First-principles data

crystal, space group, case, theory, remark, result
Y3MoO6, R-3, -, r2SCAN, "doubtful: a missing or small moment may come from starting with too little spin, or none", atomic volume 13.2 Å³ per atom
V-Pd compound VPd3, "Pm-3m, #221", -, AM05, -, computed VBM–CBM gap 0.00 eV
C9H5F3MoO3, P1, at 8 GPa, r2SCAN+D3(BJ), -, computed minimum direct band gap 3.349 eV
COSe, "R3m, #160", at 2 GPa, r2SCAN+D3(BJ), -, computed VBM–CBM gap 3.88 eV